First-principles data

Compound	Method	Remark	Acidity constant pK_a at 25 °C
[VOCl(H2O)4]⁺ = [VOCl(OH)(H2O)2] + H2O + H⁺ (aqueous)	r2SCAN-D4/SMD//B3LYP-D4 with 12 explicit outer waters	the same calculation in ωB97M-V/SMD missed its lab check; the method's mean absolute error on like measurements is 2.6 log units	0.1
[SnF3(OH)(H2O)2] = [SnF3(OH)2(H2O)]⁻ + H⁺ in aqueous solution	ωB97M-V/SMD//B3LYP-D4 with 12 explicit outer waters plus a DLPNO-CCSD(T) correction found without them	the same calculation in ωB97M-V/SMD missed its lab check; the method's mean absolute error on like measurements is 1.9 log units	4.3